{"compound": "K2TaNbO6", "space_group": "R3m", "system": "2 + 2 superlattice", "method": "PET-OMAD-S+D3(BJ) (machine-learned potential)", "remark": "doubtful", "volume per atom [Å^3/atom]": 12.5}